Computed values

MACE-MPA-0 (machine-learned potential) run on SnPb2SSe2 in P-3m1 (remark: without LO-TO splitting) finished: highest optical phonon frequency at Γ = 205 cm^-1
DFT-PBEsol run on Li3OsO4 in C2/m (remark: not the ground state; without LO-TO splitting) finished: highest optical phonon frequency at Γ = 721 cm^-1
PET-OMAD-S (machine-learned potential) run on lead cadmium tin telluride (Pb2CdSnTe4) in P4mm (remark: without LO-TO splitting) finished: highest optical phonon frequency at Γ = 114 cm^-1
DFT-PBEsol run on Zn2HgS2Se in R3m (remark: without LO-TO splitting) finished: highest optical phonon frequency at Γ = 314 cm^-1
DFT-PBEsol run on Ba-Mg-Au compound Ba2MgAu in R3m (remark: without LO-TO splitting) finished: highest optical phonon frequency at Γ = 238 cm^-1
PET-OMat-S (machine-learned potential) run on Y-Fe-Ir-Ga compound Y2FeIrGa4 in Amm2 (remark: not the ground state; without LO-TO splitting) finished: highest optical phonon frequency at Γ = 223 cm^-1
PET-MAD-S 1.6 (machine-learned potential) run on Ru-Cu-Al compound Ru2CuAl3 in P4/mmm (remark: without LO-TO splitting) finished: highest optical phonon frequency at Γ = 391 cm^-1
DFT-PBEsol run on tantalum niobium phosphide (Ta3NbP4) in Imm2 (remark: without LO-TO splitting) finished: highest optical phonon frequency at Γ = 409 cm^-1
SevenNet-0 (machine-learned potential) run on PdAsO4 in I4_1md (remark: without LO-TO splitting) finished: highest optical phonon frequency at Γ = 632 cm^-1
EAM (force field) run on W-Pt-Cu compound W4Pt5Cu in P4/mmm (remark: without LO-TO splitting) finished: highest optical phonon frequency at Γ = 194 cm^-1
DFT-PBEsol run on Ru-Cu-Ga compound RuCuGa2 in P4/mmm (remark: without LO-TO splitting) finished: highest optical phonon frequency at Γ = 249 cm^-1
DFT-PBEsol run on Y2ZrRh3 in P-3m1 (remark: without LO-TO splitting) finished: highest optical phonon frequency at Γ = 190 cm^-1
MACE-MPA-0 (machine-learned potential) run on Fe-Ni-Al compound Fe4NiAl5 in P4/mmm (remark: without LO-TO splitting) finished: highest optical phonon frequency at Γ = 316 cm^-1
PET-MAD-S 1.6 (machine-learned potential) run on HgCd4S3Se2 in R3m (remark: without LO-TO splitting) finished: highest optical phonon frequency at Γ = 285 cm^-1
DFT-PBEsol run on Ag-Al compound Ag6Al in R-3 (remark: without LO-TO splitting) finished: highest optical phonon frequency at Γ = 198 cm^-1
DFT-PBEsol run on Nb2Ti4CN5 in C2/m (remark: without LO-TO splitting) finished: highest optical phonon frequency at Γ = 721 cm^-1
PET-OMat-S (machine-learned potential) run on Sc-Ta-Ru compound ScTa2Ru in Immm (remark: without LO-TO splitting) finished: highest optical phonon frequency at Γ = 257 cm^-1
MACE-MPA-0 (machine-learned potential) run on strontium iridium copper oxide (SrIrCuO5) in C2/c (remark: without LO-TO splitting) finished: highest optical phonon frequency at Γ = 624 cm^-1
DFT-r2SCAN run on Ba-Au-Sn compound BaAuSn in P-6m2 (remark: doubtful: it relaxed to a cell whose proportions differ from the given one's by over 8%; without LO-TO splitting) finished: highest optical phonon frequency at Γ = 137 cm^-1
DFT-PBEsol run on scandium nitride (Sc2N) in P6_3mc (remark: without LO-TO splitting) finished: highest optical phonon frequency at Γ = 473 cm^-1
PET-OMAD-S (machine-learned potential) run on Sc-Zr-Ga compound Sc2ZrGa2 in P4/mbm (remark: without LO-TO splitting) finished: highest optical phonon frequency at Γ = 280 cm^-1
EAM (force field) run on Au3Ag4 in C2/m (remark: without LO-TO splitting) finished: highest optical phonon frequency at Γ = 168 cm^-1
PET-OMat-S (machine-learned potential) run on Mn-Fe-Co compound Mn2Fe2Co3 in I4/mmm (remark: without LO-TO splitting) finished: highest optical phonon frequency at Γ = 264 cm^-1
MACE-MPA-0 (machine-learned potential) run on Cu2PS4 in I-42m (remark: without LO-TO splitting) finished: highest optical phonon frequency at Γ = 426 cm^-1
PET-MAD-S 1.6 (machine-learned potential) run on ruthenium aluminum phosphide (Ru2AlP) in Cmcm (remark: without LO-TO splitting) finished: highest optical phonon frequency at Γ = 491 cm^-1
DFT-PBEsol run on Hf4Sb2AsP in P-3m1 (remark: without LO-TO splitting) finished: highest optical phonon frequency at Γ = 379 cm^-1
DFT-PBEsol run on Rb2TeO2F4 in I4/m (remark: without LO-TO splitting) finished: highest optical phonon frequency at Γ = 804 cm^-1
DFT-PBEsol run on La-Pt-Pd-Al compound LaPtPdAl2 in P4/nmm (remark: without LO-TO splitting) finished: highest optical phonon frequency at Γ = 320 cm^-1
DFT-r2SCAN run on Sc-Mn-Cu compound Sc5MnCu4 in P4/mmm (remark: doubtful; without LO-TO splitting) finished: highest optical phonon frequency at Γ = 241 cm^-1
PET-OMAD-S (machine-learned potential) run on Au2In3 in P63/mmc (remark: without LO-TO splitting) finished: highest optical phonon frequency at Γ = 140 cm^-1
EAM (force field) run on Ti-Fe-Al compound TiFe3Al2 in P4/mmm (remark: without LO-TO splitting) finished: highest optical phonon frequency at Γ = 269 cm^-1
DFT-PBEsol run on Cr-Mn-Ni compound CrMn2Ni in P4/mmm (remark: doubtful; without LO-TO splitting) finished: highest optical phonon frequency at Γ = 292 cm^-1